Calculated properties

Crystal & System & Theory & Remark & Result \\
\hline
substitutional Mo on an Si site at the coincidence interface between tetragonal MoSi₂(110) and TiN(001) & on the most compressed Si site, 1 antisite/1.06 nm², 6:12 surface cells, twisted by 1.7°, TiN strained by 2.7% and -3.8% in plane & r2SCAN & not checked against measurements; an idealized interface, with no sites tried inside the TiN & solute segregation energy, referenced to a substitutional site in bulk MoSi₂ (negative values favour segregation) -0.64 eV \\
thermal ALD of ZrSi2 on Si-terminated ZrSi2(021) (axes c < a < b) from ZrCp2Cl2, then SiH4, then H2 & doses: 10 Pa for 2 s then 100 Pa for 10 s then 100 Pa for 10 s, with 5 s purges & a mean-field microkinetic model on r²SCAN+rVV10//rev-vdW-DF2 (worse than guessing on published processes) & this model missed its lab check; the model has no sink for the precursor's carbon, so any that stays limits growth; no growth of ZrSi2, with solid SiC favoured; that may be false, as this functional puts deposition too far uphill & net growth per cycle (GPC) of Si at 200 °C 0.00 atoms/nm²; net growth per cycle (GPC) of Zr at 200 °C 0.00 atoms/nm²; net growth per cycle (GPC) of Si at 300 °C 0.00 atoms/nm²; net growth per cycle (GPC) of Zr at 300 °C 0.00 atoms/nm²; net growth per cycle (GPC) of Si at 400 °C 0.12 atoms/nm²; net growth per cycle (GPC) of Zr at 400 °C 0.058 atoms/nm² \\
BCl₃ adsorbed on AlN(101̄0), with one F on each top Al and one H on each top N & coverage 1.08 per nm², reacted: split into BFCl2 (with F from the surface, unbound) and Cl (on Al), 1 B-Cl bond opened & r²SCAN+rVV10 & not checked against measurements; other products may be lower & reactive adsorption energy from the gas (negative if exothermic) -0.80 eV \\
bare monoclinic HfO2(-111) & N atom (in C4H10N; bonded to 2 C, and to Hf of the surface) of the adsorbed product of the step SiH2(NEt2)2 → SiH2(NEt2)* + NEt2*, coverage 0.76 per nm² & r²SCAN ΔSCF on r²SCAN+rVV10 geometries & its lab check passed, but had no case like this; the product may have lower forms & N 1s BE (vs. E_vac of the adsorbate-free surface, one-point calibration to experiment) 401.91 eV \\
cyclo[CH(CH2CH3)CH2CH2CH2CH2] adsorbed on Ir(100) & - & rev-vdW-DF2 & this method missed its lab check & binding energy to the surface (negative if bound) -0.92 eV; ΔE_form (ref. CH₄(g) and H₂(g)) 3.71 eV \\
reaction CoCp(CO)2* → Co(cyclo[CCHCHCHCH])(CO)2* + H* on Si-terminated CoSi2(111) precovered with 2.0 (Cp) per nm² & slab cell with a surface area of 1.49 nm² & harmonic transition-state theory on optB88-vdW//rev-vdW-DF2 & the same calculation in rev-vdW-DF2 missed its lab check on clean surfaces' barriers; the layer rearranges into a higher form than its reference, and a lower one may exist; the search may have missed a lower arrangement of the layer; may be too fast, as any rise to the separated fragments isn't counted & log10(k_1/s⁻¹), forward step, T = 200 °C 3.5; log10(k_1/s⁻¹), forward step, T = 300 °C 5.1; log10(k_1/s⁻¹), forward step, T = 400 °C 6.2; base-10 logarithm of the reaction probability per incident gas molecule at 300 °C, if not blocked by the layer -2.0 \\
oxygen-vacancy–nitrogen complex near the interface of an amorphous HfO₂ film on amorphous InGa₃Zn₂O₈ & in the amorphous HfO₂, 2.0 Å away from interface 1 & r2SCAN & one site in one model; includes a wider rearrangement of the stack; a lower state of another sort isn't counted; a lower structure may be missing; the defect moves or rebonds away from this site; not checked against measurements & DFT reaction energy of passivation against N₂ molecules, E_F at mid-gap in amorphous InGa₃Zn₂O₈ (negative values exothermic) 0.42 eV; defect passivation energy using NH₃ precursor, 3/2 H₂ released, mid-gap Fermi level of amorphous InGa₃Zn₂O₈ (negative = energy released) 1.41 eV \\
amorphous GaZnO_x (Ga/Zn = 1/1) & Ga atom (neighbours O at 1.75, 1.76 and 1.79 Å; nearest metal Ga at 2.95 Å; 2.86 Å from the defect) at an O vacancy (charge +2; the missing O was bonded to 2 Ga and 1 Zn; nearest metals Zn at 2.0 Å, Ga at 2.2 Å, Ga at 2.9 Å, Zn at 3.3 Å and Ga at 3.5 Å) & r2SCAN & not checked against measurements; a learned potential made the glass; without the cell's charged background, about 0.2 eV higher per unit of positive charge; with the core hole its sign may differ & initial-state Ga 1s binding energy relative to the average for gallium in the defect-free film 1.08 eV; initial-state Ga 1s core-level binding energy shift relative to the same atom in the defect-free structure 1.25 eV \\